First-principles data

HSE run on orthorhombic KH₂MnPO₅ (100) [Pmn2₁], 5.7-Å-thick slab (remark: not the ground state) finished: electron affinity = 1.51 eV
HSE run on tetragonal ZnRh₅Mo₄ (110) [P4/mmm], 7.7-Å-thick slab (remark: doubtful: it includes the strain energy of another functional's geometry) finished: surface energy = 2.84 J/m2
r²SCAN run on K2NiO2 [I4/mmm], (110) surface, 8.3 Å film finished: net moment = 0.40 μB/atom
DFT-LDA run on 3R-InAgO₂, aluminum dopant on a silver site, 1 out of 16 (remark: doubtful: it includes the strain energy of another functional's geometry) finished: substitution energy = -2.04 eV
PBEsol+DMFT run on cubic Co₂MnGe [Fm3̄m], aluminum dopant on a manganese site, 25% Al substitution finished: largest lasting moment of a d shell in the paramagnet = 3.392 μB, largest instantaneous moment of a d shell = 3.572 μB
GGA-PBEsol run on monoclinic Ag₃CuPt₆Ti₂ [Cm] finished: energy of formation = -0.45 eV/atom
HSE run on Ba3Sr2CaPd3Ag3 [C2] finished: volume = 31.4 Å³/atom
r2SCAN+rVV10+SOC run on triclinic Bi₂Ba₅P [P1̄] finished: density of states within about 0.4 eV of the Fermi level = 0.573 states/eV per atom
HSE run on BaIrO5 [P-1], Ni substituting for Ir, 1 in 4 (remark: doubtful: the cells may be in different spin or electronic states, so their differences needn't come from the stated change) finished: density of states within about 0.4 eV of the Fermi level = 0.007 states/eV per atom
r2SCAN+SOC run on rhombohedral Y₃N₂ (112̄0) [R3̄m], 5.2-Å-thick slab finished: density of states within about 0.2 eV of the Fermi level = 0.765 states/eV per atom
rev-vdW-DF2 run on rhombohedral TlCaSCl [R3m], two-dimensional (2D) nanosheet, 3-layer slab finished: mean distance to the nearest neighbour = 2.815 Å, height between the outermost atoms = 20.74 Å, mean spacing of the layers = 7.962 Å
GGA-PBEsol run on tetragonal In₄AgAu [P4/mmm], lithium dopant on a silver site, 1 out of 4 finished: substitution energy = -0.07 eV
WC run on orthorhombic Ca₂GeP₂ (100) [Cmc2₁], 3.8-Å-thick slab finished: electron affinity = 0.84 eV
HSE run on tetragonal Al₄Ni₃Ti [I4/mmm] (remark: doubtful: it includes the strain energy of another functional's geometry) finished: energy of formation = -0.58 eV/atom
GGA-PBEsol run on monoclinic CuZr₄N₂ [P2₁/m] finished: density of states within about 0.4 eV of the Fermi level = 0.515 states/eV per atom
MS1 run on triclinic SbN₂Te₂ [P1̄] finished: density of states within about 0.4 eV of the Fermi level = 0.393 states/eV per atom
HSE run on CuPtNb, thin film exposing the (112̄0) face, ~9 Å thick finished: calculated band gap = 0.00 eV
r²SCAN run on In2GaN3 [P-4m2] finished: calculated widest gap near the Fermi level = 0.312 eV, calculated gap between filled and empty levels = 0.312 eV
MACE-MPA-0+D3(BJ) (machine-learned potential) run on rhombohedral HgCd₄Se₅ [R3m] finished: shear modulus (Hill average) = 10.79 GPa, Young's modulus (Hill average) = 29.91 GPa, elastic constant C11 = 62.97 GPa, elastic constant C12 = 35.93 GPa, elastic constant C13 = 31.76 GPa, elastic constant C33 = 66.86 GPa
MS-B86bl run on IrAl3 [Cmcm], (001) surface, 4.2 Å film finished: density of states within about 0.2 eV of the Fermi level = 0.609 states/eV per atom
optB86b-vdW run on YTaAl [P4/nmm], (100) surface, 8.1 Å film (remark: doubtful: it includes the strain energy of another functional's geometry) finished: surface energy = 1.77 J/m2
PBEsol+DMFT run on Sr3Ti2RuO9 [P-3m1], Ba substituting for Sr (site 2 of 2), 1 in 6 finished: largest lasting moment of a d shell in the paramagnet = 1.617 μB, largest instantaneous moment of a d shell = 2.018 μB
HSE run on monoclinic Ni₈Ir₂Fe (110) [C2/m], 6.8-Å-thick slab finished: net moment = 1.13 μB/atom
r²SCAN run on tetragonal Al₄Ru₅W (101) [P4/mmm], 11.7-Å-thick slab finished: density of states within about 0.2 eV of the Fermi level = 0.637 states/eV per atom